DFT results

When the (010) surface of GeSi3 (Pmc21) (6.7 Å film, hydrogen-capped) is calculated with HSE06@PBE, the ionization energy is 4.96 eV. We ran DFT-PBEsol on the (1 1 0) face of SrCaPCl (P4/mmm) (9.1 Å thin film) and found that its ionization energy is 3.39 eV. We ran PBE+D3 on a 2D sheet of alpha-dibismuth triselenide (N = 3 layers) and found that its ionization energy is 5.50 eV. When a 2D sheet of WMoTeS3 is calculated with DFT-HSE06 (remark: doubtful), the ionization energy is 5.33 eV. When the (1 1 0) face of chalcopyrite zinc tin antimonide (8.9 Å thin film) is calculated with DFT-PBEsol, the ionization energy is 4.52 eV. We ran DFT-PBEsol on the (11-20) face of LaAgF4 (R-3m) (4.1 Å thin film) and found that its ionization energy is 6.75 eV. We ran DFT-r2SCAN on the (0 0 1) face of diamond cubic elemental silicon (H-terminated 8.2 Å slab) and found that its ionization energy is 5.30 eV. When the (0 0 1) face of monoclinic hafnium(IV) oxide (P2_1/c) (5.3 Å thin film) is calculated with DFT-r2SCAN (remark: doubtful: a label or description may not fit the structure that was computed), the ionization energy is 7.43 eV. We ran DFT-PBEsol on a V_Al^{0} center in a sheet of aluminium trichloride (32-atom host supercell) and found that its ionization energy is 7.37 eV. We ran DFT-PBEsol on the (010) surface of InGa3As3Sb (Cm) (10.4 Å film) and found that its ionization energy is 4.84 eV. When the (1 0 0) face of Ge4Si (C2/m) (H-terminated 17.4 Å slab) is calculated with DFT-PBE, the ionization energy is 4.49 eV. We ran TPSS on the (1 0 0) face of polar orthorhombic zirconium(IV) oxide (10.5 Å thin film) and found that its ionization energy is 7.29 eV. We ran HSE06@PBE on the (11-20) face of BaTaSbO6 (P312) (5.4 Å thin film) and found that its ionization energy is 7.68 eV. When the (11-20) surface of SnSiGe2 (P3m1) (6.1 Å film, hydrogen-capped) is calculated with DFT (LDA), the ionization energy is 5.14 eV. We ran DFT-PBE on a (111)-oriented film of caesium hexachlorogermanate (t ≈ 11 Å, outermost Cs atoms replaced with Ag) and found that its ionization energy is 7.28 eV. We ran rev-vdW-DF2 on the (11-20) face of In5P2As3 (R3m) (4.3 Å thin film) and found that its ionization energy is 5.37 eV. We ran DFT-r2SCAN on the (0001) face of InGaO3 (R-3) (14.3 Å thin film) and found that its ionization energy is 6.24 eV. We ran r2SCAN+D3(BJ) on the (10-10) surface of HgZnSe2 (P63mc) (3.6 Å film) and found that its ionization energy is 5.53 eV. When the (10-10) face of MgZn5O6 (P31m) (14.8 Å thin film) is calculated with PBE+D3(BJ), the ionization energy is 6.30 eV. When a 2D sheet of 3R-MoSSe (N = 2 layers) is calculated with PBE+D3(BJ) (remark: doubtful), the ionization energy is 4.47 eV. We ran DFT-HSE06 on the (0 0 1) face of tetragonal γ-lithium aluminium oxide (6.3 Å thin film) and found that its ionization energy is 7.53 eV. When a 2D sheet of germanane (germanium monohydride) (P-3m1) (N = 2 layers) is calculated with PBE0@PBE, the ionization energy is 5.55 eV. When the (11-20) face of RbLaS2 (R-3m) (8.5 Å thin film) is calculated with rVV10, the ionization energy is 4.46 eV. When the (0 1 0) face of SnGeO4 (Cmmm) (13.3 Å thin film) is calculated with PBE+D3, the ionization energy is 7.43 eV. When the (100) surface of CdHgS2 (Pca21) (7.2 Å film) is calculated with DFT-r2SCAN, the ionization energy is 6.05 eV. We ran LAK on the (1 1 0) face of disodium acetylide (I4_1/acd) (4.8 Å thin film) and found that its ionization energy is 4.93 eV. When a 2D sheet of WSSe is calculated with revPBE (remark: doubtful), the ionization energy is 4.87 eV. When the (11-20) surface of CuPt-ordered In2AsSb (R3m) (4.5 Å film) is calculated with RPBE, the ionization energy is 4.80 eV. We ran DFT-r2SCAN on the (11-20) face of Mg2Zn2S3Se (P3m1) (9.8 Å thin film) and found that its ionization energy is 6.21 eV. When the (010) surface of LiAsSe2 (Cc) (10.8 Å film) is calculated with revPBE+D3(BJ), the ionization energy is 5.06 eV. When the (10-10) face of hexagonal-diamond germanium (H-terminated 6.9 Å slab) is calculated with DFT-PBE, the ionization energy is 3.96 eV. When the (1 1 0) face of rock-salt yttrium(III) nitride (10.3 Å thin film) is calculated with SCAN, the ionization energy is 2.97 eV.